Calculated properties

1. gas-phase reaction Mo(iPrCp)2H2 + NH3 → Mo(iPrCp)2H(NH2) + H2: CCSD(T)//PBE0-D3(BJ) (remark: not checked against measurements) enthalpy of reaction at 298 K 67.1 kJ/mol
2. gas-phase reaction Cu(thd)2 + HF → CuF(thd) + Hthd, thd: 2,2,6,6-tetramethyl-3,5-heptanedionato: ωB97M(2)//PBE0-D3(BJ) (remark: not checked against measurements) enthalpy of reaction at 298 K 84.3 kJ/mol
3. bimolecular gas-phase addition step N2H4 + MoOF4 → Mo(NH2NH)(OH)F4: ωB97M-V//ωB97X-D3(BJ) (remark: not checked against measurements) ΔH_rxn at 298 K -3.6 kJ/mol, free enthalpy of reaction ΔrG at 100 °C and 1 bar 60.7 kJ/mol, free enthalpy of reaction ΔrG at 200 °C and 1 bar 77.6 kJ/mol, free enthalpy of reaction ΔrG at 300 °C and 1 bar 94.3 kJ/mol, free enthalpy of reaction ΔrG at 400 °C and 1 bar 110.6 kJ/mol
4. gas-phase ligand-exchange reaction MoI4 + BH3 → MoHI3 + BH2I: r2SCAN-D4//ωB97X-D3(BJ) (remark: not checked against measurements) ΔH_rxn at 298 K 55.2 kJ/mol
5. the gas-phase reaction ZrCl3(OMe) → ZrHCl3 + HCHO: PBE0-D3(BJ) (remark: not checked against measurements) enthalpy of reaction at 298 K 299.7 kJ/mol, reaction entropy at 298 K and 1 bar 152 J/(mol K)
6. the gas-phase oxidative addition Ru(dmbd)(CO)2 + CH3CH2I → Ru(C2H5)(dmbd)I(CO)2, dmbd: 2,3-dimethylbutadiene: ωB97M-V//ωB97X-D3(BJ) (remark: this method missed its lab check on transition metals' reaction enthalpies) ΔH_rxn at 298 K -97.2 kJ/mol, free enthalpy of reaction ΔrG at 100 °C and 1 bar -25.1 kJ/mol, free enthalpy of reaction ΔrG at 200 °C and 1 bar -5.8 kJ/mol, free enthalpy of reaction ΔrG at 300 °C and 1 bar 13.4 kJ/mol, free enthalpy of reaction ΔrG at 400 °C and 1 bar 32.3 kJ/mol
7. gas-phase reaction SiCl2(CH3)2 → SiCl2CH3 + CH3: optB88-vdW//PBE0-D3(BJ) (remark: not checked against measurements) enthalpy of reaction at 298 K 364.7 kJ/mol
8. gas-phase reaction Hf(NMe2)3(OMe) → HfH(NMe2)3 + HCHO: ωB97M-V//PBE0-D3(BJ) (remark: not checked against measurements) enthalpy of reaction at 298 K 248.0 kJ/mol, Gibbs free energy of reaction at 298 K and 1 bar 206 kJ/mol, Gibbs free energy of reaction at 500 K and 1 bar 175 kJ/mol, Gibbs free energy of reaction at 700 K and 1 bar 142 kJ/mol
9. gas-phase oxygen atom transfer reaction CuCl + N2O → CuOCl + N2: r2SCAN-D4//ωB97X-D3(BJ) (remark: the same calculation in ωB97M-V missed its lab check on transition metals' reaction enthalpies) ΔH_rxn at 298 K -68.4 kJ/mol
10. gas-phase reaction La(OMe)3 + H2O → La(OH)(OMe)2 + MeOH: ωB97M-V//PBE0-D3(BJ) (remark: not checked against measurements) enthalpy of reaction at 298 K 4.3 kJ/mol, Gibbs free energy of reaction at 298 K and 1 bar -1 kJ/mol, Gibbs free energy of reaction at 500 K and 1 bar -6 kJ/mol, Gibbs free energy of reaction at 700 K and 1 bar -12 kJ/mol
11. gas-phase ligand-exchange reaction SiH2I2 + Al(C2H5)3 → SiHI2CH2CH3 + AlH(C2H5)2: PBE0-D3(BJ)//ωB97X-D3(BJ) (remark: not checked against measurements) ΔH_rxn at 298 K -24.6 kJ/mol
12. gas-phase reaction AlCl3 + H2S → AlCl2(SH) + HCl: PBE0-D3(BJ) (remark: not checked against measurements) enthalpy of reaction at 298 K 36.7 kJ/mol, reaction entropy at 298 K and 1 bar 6 J/(mol K)
13. RuOF4 + N2H4 → RuO(NH2NH)F3 + HF (gas-phase protonolysis): PW6B95-D3(BJ)//ωB97X-D3(BJ) (remark: the same calculation in ωB97M-V missed its lab check on transition metals' reaction enthalpies) ΔH_rxn at 298 K -142.3 kJ/mol
14. the gas-phase reaction Ru(cymene)(chd) → Ru(chd) + cymene, chd: 1,3-cyclohexadiene, cymene: p-cymene: r2SCAN+rVV10//PBE0-D3(BJ) (remark: not checked against measurements) enthalpy of reaction at 298 K 330.2 kJ/mol
15. the gas-phase reaction InCl2(OMe) → InHCl2 + HCHO: ωB97M(2)//PBE0-D3(BJ) (remark: not checked against measurements) enthalpy of reaction at 298 K 93.8 kJ/mol
16. gas-phase reaction Mg(NiPr2)2 → MgH(NiPr2) + iPrN=CMe2: ωB97M(2)//PBE0-D3(BJ) (remark: not checked against measurements) enthalpy of reaction at 298 K 129.9 kJ/mol